DFT results

a free-standing (001) film of 6 cation layers cut from tetragonal (P42/nmc) Hf0.5Zr0.5O2, indexed on a 3.6 × 3.6 × 5.2 Å cell, Hf and Zr in alternate planes, at +3% biaxial strain, bare, held to its symmetry; r²SCAN+rVV10 (remark: not checked against measurements; keeps its phase only while its symmetry is held); surface stress component parallel to the 5.21 Å lattice vector (positive = tensile): -0.37 N/m; in-plane surface stress normal to the 5.21 Å lattice vector (positive = tensile): 0.40 N/m; magnitude of the surface shear stress along the 5.21 Å cell edge: 5.98 N/m